Simulation summary

| crystal | space group | system | theory | remark | result |
|---|---|---|---|---|---|
| InNb | I4/mmm | neutral niobium antisite on the indium site ($\mathrm{Nb_{In}}$), 24-atom supercell, Nb-rich conditions | r2SCAN+SOC | doubtful: it includes the strain energy of another functional's geometry | defect formation enthalpy ΔH$_{f}$ 0.9 eV |
| Al$_{2}$Ta | Pnma | zirconium-for-tantalum substitution ($\mathrm{Zr_{Ta}}$), 1 of 8 replaced | optB86b-vdW | - | density of states within about 0.4 eV of the Fermi energy 0.389 states/eV per atom |
| CaAlB3O7 | Cmme | neutral Ca vacancy, 48-atom cell | DSH | - | theoretical largest E$_{g}$ near the Fermi energy 6.885 eV; theoretical energy separation between the highest filled and lowest empty states 1.350 eV; net spin magnetic moment per cell 2 μ_B; highest spin moment of any atom 0.347 μ_B |
| Ba$_{2}$PN$_{3}$ | P$\bar{1}$ | strontium-for-barium substitution ($\mathrm{Sr_{Ba}}$) (11-fold site), 1 of 12 replaced | HSE | - | a-axis lattice constant 5.897 Å; length of lattice vector b 6.188 Å; c-axis length 6.939 Å; avg. dopant–NN distance (11 neighbors) 2.976 Å; ΔV$_{atom}$/V$_{atom}$ -1.227 % |